Computed values

formula & symmetry & functional & remark & electron band mass [mₑ] \\
\hline
CdPb4S2Se3 & Imm2, #44 & DFT-r2SCAN & - & 0.70 \\
Li5HF4 & R-3m, #166 & TASK & - & 0.67 \\
Ti2Si3C5 & P3m1, #156 & SCAN & - & 0.68 \\
Na2MoO2S2 & C2/c, #15 & DFT-r2SCAN & - & 1.58 \\
Fr2AgBiCl6 & Fm-3m, #225 & GAM & - & 0.41 \\
Hf2Cl4I3Br & P1, #1 & rVV10 & doubtful & 1.59 \\
Li2BaGeSe2S2 & Fmm2 & DFT-r2SCAN & - & 0.43 \\
PbMg4S3Se2 & C2/m & DFT-PBEsol & doubtful & 0.43 \\
BaSrZnAs2 & Cmc2_1, #36 & HSE12s+SOC & doubtful & 0.16 \\
YBiO4 & C2/c & DFT-HSE06 & - & 0.38 \\
Ca2SnSe2S & Imm2, #44 & DFT (LDA) & doubtful & 0.16 \\
CsAgCaH4 & I4mm, #107 & DFT-PBEsol & doubtful & 1.85 \\
Na2CdTiO4 & I-4, #82 & DFT-PBEsol & - & 0.65 \\
Ti3Ru3IrRh2Al3 & Imm2, #44 & DFT-HSE06 & - & 0.41 \\
FrMnCl3 & P63/mmc & DFT-PBEsol & not the ground state & 1.59 \\
ZnIn2S2Se2 & P1, #1 & PBEsol+D3 & - & 0.13 \\
Ca2SnTe3 & Immm, #71 & DFT (LDA) & - & 0.12 \\
KAlSiO4 & I-4, #82 & DFT-r2SCAN & - & 0.51 \\
Li2AcAlTe3S & Cm, #8 & mBJ & - & 0.60 \\
PbZn4Se5 & Imm2, #44 & DFT (LDA) & - & 0.64 \\
B3PAsSb & P3m1, #156 & DFT-r2SCAN & - & 0.30 \\
NaScS2 & P-3m1 & DFT (LDA) & - & 0.92 \\
Br4ICl3 & Imm2, #44 & DFT (LDA) & - & 1.03 \\
Rb2K2BeAsP & R3m, #160 & SCAN & - & 0.30 \\